barium lead titanium oxide (BaPbTi2O6) (#38), -1.5% (001) biaxial strain / PBEsol / largest Ti–ligand distance in the first coordination shell: 2.151 Å / strain perpendicular to the (001) plane: 1.026 %
TiNbCo4Al2 intermetallic (#25), uniaxial strain ε = +1% along [001] / PBEsol / largest Ti–ligand distance in the first coordination shell: 2.747 Å / average transverse strain: -0.386 %
HfTiO4 (Pmmm), +1% biaxial strain in the (001) plane / r2SCAN / largest Ti–ligand distance in the first coordination shell: 2.040 Å / strain perpendicular to the (001) plane: -0.377 %
C54 TiSi2, -1.2% (001) biaxial strain / PBE / largest Ti–ligand distance in the first coordination shell: 2.755 Å / strain perpendicular to the (001) plane: 0.337 %
TiW intermetallic (#65), -2% (001) biaxial strain / PBEsol / largest Ti–ligand distance in the first coordination shell: 2.731 Å / strain perpendicular to the (001) plane: 2.395 %
TiPt3SSe7 (#6), uniaxial strain ε = +2.4% along [010] / r²SCAN+D3(BJ) / largest Ti–ligand distance in the first coordination shell: 2.719 Å / average transverse strain: -1.021 %
TiSiO4 (C2), +2% biaxial strain in the (010) plane / PBEsol / largest Ti–ligand distance in the first coordination shell: 1.823 Å / strain perpendicular to the (010) plane: 0.728 %
NbTi3Si3Ge (#6), uniaxial strain ε = +1% along [100] / PBEsol / largest Ti–ligand distance in the first coordination shell: 3.079 Å / average transverse strain: -0.214 %
KTiOTe (Pmm2) / PBE / largest Ti–ligand distance in the first coordination shell: 1.935 Å
Sr3ZrTi2O9 (Cmmm), -1.5% biaxial strain in the (001) plane / r2SCAN / largest Ti–ligand distance in the first coordination shell: 2.025 Å / strain perpendicular to the (001) plane: 0.864 %
Ti2NbVSi8 (C222) / PBEsol / largest Ti–ligand distance in the first coordination shell: 2.778 Å
MgZr2TiBi2 (Immm), +1% biaxial strain in the (001) plane / PBE / largest Ti–ligand distance in the first coordination shell: 3.121 Å / strain perpendicular to the (001) plane: -0.666 %
hafnium titanium silicide (HfTi3Si4) (#11), uniaxial strain ε = -0.75% along [100] / r2SCAN / largest Ti–ligand distance in the first coordination shell: 2.828 Å / average transverse strain: 0.173 %
hafnium titanium nitride (HfTiN2) (#59), +1.5% (001) biaxial strain / PBEsol / largest Ti–ligand distance in the first coordination shell: 2.219 Å / strain perpendicular to the (001) plane: -0.987 %
Hf2TiN3 (C2/m), -3% uniaxial strain along [001] / PBEsol / largest Ti–ligand distance in the first coordination shell: 2.283 Å / average transverse strain: 0.808 %
ZrTiSi4 (F222) / PBE / largest Ti–ligand distance in the first coordination shell: 3.302 Å
TiSi2O6 (#21), -1.5% (001) biaxial strain / PBEsol / largest Ti–ligand distance in the first coordination shell: 1.797 Å / strain perpendicular to the (001) plane: 1.882 %
TiTaSiGe (#47), +1% (001) biaxial strain / PBE / largest Ti–ligand distance in the first coordination shell: 2.589 Å / strain perpendicular to the (001) plane: -0.927 %
TiMo intermetallic (#65), uniaxial strain ε = +0.5% along [010] / PBE / largest Ti–ligand distance in the first coordination shell: 3.180 Å / average transverse strain: -0.171 %
titanium oxide (TiO2) (#62), -1% (010) biaxial strain / PBE / largest Ti–ligand distance in the first coordination shell: 1.985 Å / strain perpendicular to the (010) plane: 0.419 %
FeB-type TiSi (#62), uniaxial strain ε = -2% along [100] / LDA / largest Ti–ligand distance in the first coordination shell: 2.699 Å / average transverse strain: 0.550 %
TiVCo2 intermetallic (#25) / PBE / largest Ti–ligand distance in the first coordination shell: 3.204 Å
barium zirconium titanium oxide (Ba2ZrTiO6) (#25), at p = 4 GPa / PBEsol / largest Ti–ligand distance in the first coordination shell: 2.041 Å / volume change: -2.490 %
Pb3HfZrTiO9 (#156), +2% (0001) biaxial strain / r2SCAN (remark: doubtful) / largest Ti–ligand distance in the first coordination shell: 2.105 Å
titanium vanadium oxide (TiVO4) (#65) / PBEsol / largest Ti–ligand distance in the first coordination shell: 1.994 Å
thallium gallium titanium sulfide (TlGaTi2S6) (#25) / PBEsol / largest Ti–ligand distance in the first coordination shell: 2.575 Å
Ti4Nb4C5 (Cm), +1.2% biaxial strain in the (001) plane / PBEsol / largest Ti–ligand distance in the first coordination shell: 2.163 Å / strain perpendicular to the (001) plane: -0.952 %
Fe2TiO5 (Cmcm), +1.5% biaxial strain in the (100) plane / PBEsol / largest Ti–ligand distance in the first coordination shell: 2.098 Å / strain perpendicular to the (100) plane: -1.521 %
TiWAl6 intermetallic (#12), uniaxial strain ε = -1.5% along [010] / r2SCAN / largest Ti–ligand distance in the first coordination shell: 2.859 Å / average transverse strain: 0.412 %
niobium titanium oxide (Nb3TiO8) (#12), -3% (001) biaxial strain / PBE / largest Ti–ligand distance in the first coordination shell: 2.013 Å / strain perpendicular to the (001) plane: 3.584 %
zirconium titanium oxide (ZrTiO4) (#65), +3.6% (001) biaxial strain / LDA / largest Ti–ligand distance in the first coordination shell: 2.010 Å / strain perpendicular to the (001) plane: -2.148 %
Zr2Ti2NbN5 (Immm), at 8 GPa / PBEsol / largest Ti–ligand distance in the first coordination shell: 2.185 Å / volume change: -2.606 %